Computed values

zinc-blende GaAs [F-43m], interstitial Co, charge +1, spin 1, about Td symmetry
functional: DFT-HSE06
total net spin on arsenic atoms: 0.03 electrons
total net spin on cobalt atoms: 1.90 electrons
total net spin on gallium atoms: 0.07 electrons

tetragonal GeO₂, (N_O + As_Ge) complex, +1 charge state, S = 1/2, symmetry close to Cs
functional: DD-PBE0 on HSE06 geometries
total net spin on arsenic atoms: -0.01 electrons
total net spin on germanium atoms: -0.01 electrons
total net spin on nitrogen atoms: 0.89 electrons
total net spin on oxygen atoms: 0.13 electrons

wurtzite GaN [P63mc], As on N's site next to Cd on Ga's site, charge 0, spin 1/2, about Cs symmetry
functional: DD-PBE0 on HSE06 geometries
total net spin on arsenic atoms: 0.47 electrons
total net spin on cadmium atoms: 0.10 electrons
total net spin on gallium atoms: 0.04 electrons
total net spin on nitrogen atoms: 0.39 electrons